Computed values

## NEtMe2 adsorbed on bare Cu(111), coverage 1.14 per nm², intact
r2SCAN+rVV10 results
shortest bond from adsorbate N to surface Cu: 2.23 angstrom
maximum adsorption-induced C–N bond length change: 0.030 angstrom